Simulation summary

We ran SevenNet-l3i5 (machine-learned potential) on BiAuO$_{3}$ (Ama2) and found that its lowest optical phonon at the zone centre (negative if imaginary) is 46.71 cm⁻¹.
We ran SevenNet-l3i5 (machine-learned potential) on WMoGeSi$_{3}$ (Amm2) and found that its lowest optical phonon at the zone centre (negative if imaginary) is 76.61 cm⁻¹.
When PdNiGeSi (P2$_{1}$/m) is calculated with DFT (PBEsol), the lowest optical phonon at the zone centre (negative if imaginary) is 106.3 cm⁻¹.
When W2MoSi6 (C222) is calculated with SevenNet-l3i5 (machine-learned potential), the lowest optical phonon at the zone centre (negative if imaginary) is 92.19 cm⁻¹.